Y3Zn2Ga [P-3m1], (10-10) surface, 8.6 Å film by SOGGA → DOS near E$_{F}$ (about ±0.2 eV) 1.077 states/eV per atom
MnSb$_{2}$ [Pa-3], (111) surface plane, 3.7-Å-thick slab by HSE06 → net magnetization 0.99 μB per atom